Computed values

With r2SCAN+rVV10, we obtain for rhombohedral Cs3Lu2Cl9 (#167) an rms vibrational amplitude of cesium along a single axis at T = 298 K of 0.163 Å, an rms vibrational amplitude of lutetium along a single axis at T = 298 K of 0.126 Å and an rms vibrational amplitude of chlorine along a single axis at T = 298 K of 0.157 Å.
With DFT-r2SCAN, we obtain for cubic NaHgF3 (#198) an rms vibrational amplitude of sodium along a single axis at T = 298 K of 0.131 Å, an rms vibrational amplitude of mercury along a single axis at T = 298 K of 0.122 Å and an rms vibrational amplitude of fluorine along a single axis at T = 298 K of 0.143 Å.
Calculations on rhombohedral SrGe(BO3)2 (#148) with DFT-r2SCAN yield an rms vibrational amplitude of strontium along a single axis at T = 298 K of 0.084 Å, an rms vibrational amplitude of germanium along a single axis at T = 298 K of 0.062 Å, an rms vibrational amplitude of boron along a single axis at T = 298 K of 0.070 Å and an rms vibrational amplitude of oxygen along a single axis at T = 298 K of 0.082 Å.
With DFT-r2SCAN, we obtain for monoclinic MgSn(AsO4)2 (#12) an rms vibrational amplitude of magnesium along a single axis at T = 298 K of 0.088 Å, an rms vibrational amplitude of tin along a single axis at T = 298 K of 0.066 Å, an rms vibrational amplitude of arsenic along a single axis at T = 298 K of 0.066 Å and an rms vibrational amplitude of oxygen along a single axis at T = 298 K of 0.085 Å.
With r2SCAN+rVV10, we obtain for cubic potassium thioantimonite (K3SbS3) (#198) an rms vibrational amplitude of potassium along a single axis at T = 298 K of 0.156 Å, an rms vibrational amplitude of antimony along a single axis at T = 298 K of 0.137 Å and an rms vibrational amplitude of sulfur along a single axis at T = 298 K of 0.145 Å.
With r2SCAN+rVV10, we obtain for orthorhombic BaLaCuTe3 (#62) an rms vibrational amplitude of barium along a single axis at T = 298 K of 0.120 Å, an rms vibrational amplitude of lanthanum along a single axis at T = 298 K of 0.104 Å, an rms vibrational amplitude of copper along a single axis at T = 298 K of 0.146 Å and an rms vibrational amplitude of tellurium along a single axis at T = 298 K of 0.107 Å.
Calculations on CsCu3O2 (P-3m1) with DFT-r2SCAN yield an rms vibrational amplitude of cesium along a single axis at T = 298 K of 0.183 Å, an rms vibrational amplitude of copper along a single axis at T = 298 K of 0.137 Å and an rms vibrational amplitude of oxygen along a single axis at T = 298 K of 0.146 Å.
With r2SCAN+rVV10, we obtain for Ba4Ga2Te2S5 (P4/mbm) an rms vibrational amplitude of barium along a single axis at T = 298 K of 0.102 Å, an rms vibrational amplitude of gallium along a single axis at T = 298 K of 0.098 Å, an rms vibrational amplitude of tellurium along a single axis at T = 298 K of 0.100 Å and an rms vibrational amplitude of sulfur along a single axis at T = 298 K of 0.105 Å.
With DFT-r2SCAN, we obtain for HoSeF (Pnma) an rms vibrational amplitude of holmium along a single axis at T = 298 K of 0.094 Å, an rms vibrational amplitude of selenium along a single axis at T = 298 K of 0.099 Å and an rms vibrational amplitude of fluorine along a single axis at T = 298 K of 0.125 Å.
With DFT-r2SCAN, we obtain for Ca4GeSi (R-3m) an rms vibrational amplitude of calcium along a single axis at T = 298 K of 0.109 Å, an rms vibrational amplitude of germanium along a single axis at T = 298 K of 0.095 Å and an rms vibrational amplitude of silicon along a single axis at T = 298 K of 0.095 Å.
Calculations on η-Ti4Ni2O with DFT-r2SCAN yield an rms vibrational amplitude of titanium along a single axis at T = 298 K of 0.066 Å, an rms vibrational amplitude of nickel along a single axis at T = 298 K of 0.073 Å and an rms vibrational amplitude of oxygen along a single axis at T = 298 K of 0.065 Å.
Calculations on chromatite (calcium chromate) with DFT-r2SCAN yield an rms vibrational amplitude of calcium along a single axis at T = 298 K of 0.091 Å, an rms vibrational amplitude of chromium along a single axis at T = 298 K of 0.083 Å and an rms vibrational amplitude of oxygen along a single axis at T = 298 K of 0.117 Å.
Calculations on tetragonal CuAuAl2Se4 (#121) with DFT-r2SCAN yield an rms vibrational amplitude of copper along a single axis at T = 298 K of 0.179 Å, an rms vibrational amplitude of gold along a single axis at T = 298 K of 0.309 Å, an rms vibrational amplitude of aluminum along a single axis at T = 298 K of 0.112 Å and an rms vibrational amplitude of selenium along a single axis at T = 298 K of 0.136 Å.
With r2SCAN+rVV10, we obtain for AgCuInGaTe4 (I-4) an rms vibrational amplitude of silver along a single axis at T = 298 K of 0.158 Å, an rms vibrational amplitude of copper along a single axis at T = 298 K of 0.141 Å, an rms vibrational amplitude of indium along a single axis at T = 298 K of 0.125 Å, an rms vibrational amplitude of gallium along a single axis at T = 298 K of 0.118 Å and an rms vibrational amplitude of tellurium along a single axis at T = 298 K of 0.117 Å.
Calculations on baryte (barium sulfate) with DFT-r2SCAN yield an rms vibrational amplitude of barium along a single axis at T = 298 K of 0.106 Å, an rms vibrational amplitude of sulfur along a single axis at T = 298 K of 0.095 Å and an rms vibrational amplitude of oxygen along a single axis at T = 298 K of 0.133 Å.
With DFT-r2SCAN, we obtain for scheelite LLF an rms vibrational amplitude of lithium along a single axis at T = 298 K of 0.112 Å, an rms vibrational amplitude of lutetium along a single axis at T = 298 K of 0.074 Å and an rms vibrational amplitude of fluorine along a single axis at T = 298 K of 0.102 Å.
Calculations on ZnTa2O6 (Pbcn) with DFT-r2SCAN yield an rms vibrational amplitude of zinc along a single axis at T = 298 K of 0.086 Å, an rms vibrational amplitude of tantalum along a single axis at T = 298 K of 0.065 Å and an rms vibrational amplitude of oxygen along a single axis at T = 298 K of 0.077 Å.
With DFT-r2SCAN, we obtain for rhombohedral MgTe6O13 (#148) an rms vibrational amplitude of magnesium along a single axis at T = 298 K of 0.088 Å, an rms vibrational amplitude of tellurium along a single axis at T = 298 K of 0.088 Å and an rms vibrational amplitude of oxygen along a single axis at T = 298 K of 0.105 Å.
With DFT-r2SCAN, we obtain for chalcopyrite magnesium silicon nitride an rms vibrational amplitude of magnesium along a single axis at T = 298 K of 0.069 Å, an rms vibrational amplitude of silicon along a single axis at T = 298 K of 0.052 Å and an rms vibrational amplitude of nitrogen along a single axis at T = 298 K of 0.062 Å.
With DFT-r2SCAN, we obtain for rhombohedral Mn2InCr3Se8 (#166) an rms vibrational amplitude of manganese along a single axis at T = 298 K of 0.100 Å, an rms vibrational amplitude of indium along a single axis at T = 298 K of 0.106 Å, an rms vibrational amplitude of chromium along a single axis at T = 298 K of 0.086 Å and an rms vibrational amplitude of selenium along a single axis at T = 298 K of 0.092 Å.
With r2SCAN+U, we obtain for trigonal RbAg2FeV2O8 (#147) an rms vibrational amplitude of rubidium along a single axis at T = 298 K of 0.120 Å, an rms vibrational amplitude of silver along a single axis at T = 298 K of 0.119 Å, an rms vibrational amplitude of iron along a single axis at T = 298 K of 0.080 Å, an rms vibrational amplitude of vanadium along a single axis at T = 298 K of 0.076 Å and an rms vibrational amplitude of oxygen along a single axis at T = 298 K of 0.108 Å.
Calculations on monoclinic BaAgBiS3 (#11) with r2SCAN+rVV10 yield an rms vibrational amplitude of silver along a single axis at T = 298 K of 0.146 Å, an rms vibrational amplitude of barium along a single axis at T = 298 K of 0.111 Å, an rms vibrational amplitude of bismuth along a single axis at T = 298 K of 0.114 Å and an rms vibrational amplitude of sulfur along a single axis at T = 298 K of 0.109 Å.
Calculations on trigonal SrMgNiF6 (#163) with r2SCAN+U yield an rms vibrational amplitude of strontium along a single axis at T = 298 K of 0.094 Å, an rms vibrational amplitude of magnesium along a single axis at T = 298 K of 0.093 Å, an rms vibrational amplitude of nickel along a single axis at T = 298 K of 0.089 Å and an rms vibrational amplitude of fluorine along a single axis at T = 298 K of 0.119 Å.
Calculations on Nb2CAs MAX phase (#194) with DFT-r2SCAN yield an rms vibrational amplitude of niobium along a single axis at T = 298 K of 0.055 Å, an rms vibrational amplitude of carbon along a single axis at T = 298 K of 0.065 Å and an rms vibrational amplitude of arsenic along a single axis at T = 298 K of 0.057 Å.
Calculations on tetragonal YNiB4 (#139) with DFT-r2SCAN yield an rms vibrational amplitude of yttrium along a single axis at T = 298 K of 0.062 Å, an rms vibrational amplitude of nickel along a single axis at T = 298 K of 0.057 Å and an rms vibrational amplitude of boron along a single axis at T = 298 K of 0.064 Å.
With r2SCAN+rVV10, we obtain for tetragonal AgScTe2 (#113) an rms vibrational amplitude of silver along a single axis at T = 298 K of 0.149 Å, an rms vibrational amplitude of scandium along a single axis at T = 298 K of 0.110 Å and an rms vibrational amplitude of tellurium along a single axis at T = 298 K of 0.106 Å.
With r2SCAN+rVV10, we obtain for tetragonal Ca5Bi3F (#140) an rms vibrational amplitude of calcium along a single axis at T = 298 K of 0.118 Å, an rms vibrational amplitude of bismuth along a single axis at T = 298 K of 0.103 Å and an rms vibrational amplitude of fluorine along a single axis at T = 298 K of 0.108 Å.
Calculations on cubic BaAuGa (#198) with DFT-r2SCAN yield an rms vibrational amplitude of barium along a single axis at T = 298 K of 0.120 Å, an rms vibrational amplitude of gold along a single axis at T = 298 K of 0.118 Å and an rms vibrational amplitude of gallium along a single axis at T = 298 K of 0.122 Å.
With DFT-r2SCAN, we obtain for rhombohedral Ba3Ga(BO3)3 (#148) an rms vibrational amplitude of barium along a single axis at T = 298 K of 0.082 Å, an rms vibrational amplitude of gallium along a single axis at T = 298 K of 0.070 Å, an rms vibrational amplitude of boron along a single axis at T = 298 K of 0.076 Å and an rms vibrational amplitude of oxygen along a single axis at T = 298 K of 0.088 Å.
Calculations on trigonal Fe5Si (#164) with DFT-r2SCAN yield an rms vibrational amplitude of iron along a single axis at T = 298 K of 0.068 Å and an rms vibrational amplitude of silicon along a single axis at T = 298 K of 0.083 Å.
With DFT-r2SCAN, we obtain for MgInGaS4 (I-4) an rms vibrational amplitude of magnesium along a single axis at T = 298 K of 0.115 Å, an rms vibrational amplitude of indium along a single axis at T = 298 K of 0.109 Å, an rms vibrational amplitude of gallium along a single axis at T = 298 K of 0.101 Å and an rms vibrational amplitude of sulfur along a single axis at T = 298 K of 0.107 Å.
Calculations on PrCrGe3 (P63/mmc) with DFT-r2SCAN yield an rms vibrational amplitude of praseodymium along a single axis at T = 298 K of 0.092 Å, an rms vibrational amplitude of chromium along a single axis at T = 298 K of 0.081 Å and an rms vibrational amplitude of germanium along a single axis at T = 298 K of 0.084 Å.